MnNi2Al3 in P4/mmm, (110) surface, 5.9 Å film / r²SCAN / total magnetic moment per atom 0.6 Bohr magnetons per atom
KFeAgF₆ in C2, V_{F}⁰ defect (site 3 of 3), 27 atoms per supercell, pure elements as reference / r2SCAN+rVV10 (remark: doubtful: the cells may be in different spin or electronic states, so their differences needn't come from the stated change) / formation energy 2.4 eV
Hf₃Zr₂SSe₉ in Cm / HSE06+D3 / a-axis lattice constant 32.37 Å / unit cell dimension b 3.743 Å / unit cell dimension c 6.299 Å / ρ_calc 6.358 g/cc / nearest-neighbor distance averaged over all atoms 2.638 Å / lattice angle β of the conventional cell 90.10 degrees
La₂Ni₂Ga in C2/c, (010) slab, thickness t = 11.0 Å / r2SCAN+rVV10 / vacuum work function 3.1 eV
rhombohedral perovskite LaAlO₃, Hf_{Al} defect, substitution level 1/8 / PET-OMat-S (machine-learned potential) / substitution energy E_sub -0.4 eV
Ti₂Pd₂In in P4/mbm, (100) slab, thickness t = 11.0 Å / PBEsol / density of states within about 0.2 eV of the Fermi energy 1.241 states/eV per atom
Cd₄ZnS₃Se₂ in Cm, (010) slab, thickness t = 8.2 Å / BEEF-vdW / electron affinity 4.5 eV
SiO₂ in P2₁2₁2₁, Sn_{Si} defect (site 1 of 2), with 6.25% tin / r²SCAN / calculated maximum gap around the Fermi energy 5.056 eV / calculated electronic gap between occupied and empty levels 5.056 eV; vs experiment: undoped SiO2 (quartz, P3121): band gap = 9.0 eV (approximate)